Computed values

Q: What does MACE-MPA-0+D3(BJ) (machine-learned potential) give for K3Na2Cl5 (Immm)?
A: The volume is 27.2 Å3/atom.

Task: estimate the PBE+D3(BJ) result for monoclinic InSe (C2/m).
Answer: volume 25.7 Å3/atom